With HSE06 on r2SCAN geometries, we obtain for an O atom (bonded to 3 Ga; 2.07 Å from the defect) at an O vacancy (charge +2; the missing O was bonded to 3 Ga; nearest metals Ga at 1.7 Å, Ga at 2.0 Å, Ga at 2.8 Å, Ga at 3.3 Å and Ga at 3.3 Å) in am-Ga2O3 (remark: such values missed their lab check; a learned potential made the glass; includes a lasting rearrangement of the glass) a ¹⁷O quadrupolar coupling constant C_Q of 6.57 MHz.
Calculations on an O atom (bonded to 4 In; 3.61 Å from the defect) at an O vacancy (charge +2; the missing O was bonded to 4 In; nearest metals In at 2.1 Å, In at 2.4 Å, In at 2.6 Å, In at 3.1 Å and In at 3.1 Å) in amorphous In-Zn mixed oxide with a molar In-to-Zn ratio of 5:1 with HSE06 on r2SCAN geometries (remark: such values missed their lab check; a learned potential made the glass) yield a ¹⁷O quadrupolar coupling constant C_Q of -3.01 MHz.